Simulation summary

Calculations on an Au substitutional (AuC) in cubic diamond (carbon) (spin-3/2 center with charge 0 and near-T_d symmetry) with PBEsol on HSE06 geometries yield a combined contribution of all gold atoms to the net spin magnetisation of 0.62 electrons and a combined contribution of all carbon atoms to the net spin magnetisation of 2.37 electrons.